Calculated properties

CdHgTe2, sheet / vdW-DF2 / computed largest gap near EF 1.509 eV / computed energy of the lowest unoccupied state relative to the highest occupied state 1.509 eV